Calculated properties

Zr3Ti3NiSb2 (P31m), substitutional vanadium on the Ti site, 1/9 substitution
functional: DFT-LDA
DOS near EF (about ±0.4 eV): 1.039 states/eV per atom